Simulation summary

CaCoNiGe2 (space group I-4m2) by LDA (remark: doubtful) → V/N 15 A^3/atom
U3O8 (space group Cmmm), +2.25% biaxial strain in the (010) plane by PBEsol+U → maximum local spin moment 1.054 μ_B